Calculated properties

Ca₂F₂Fe₂OS₂ [I4/mmm, #139]; optB88-vdW (remark: doubtful: it includes the strain energy of another functional's geometry); formation energy -2.35 eV/atom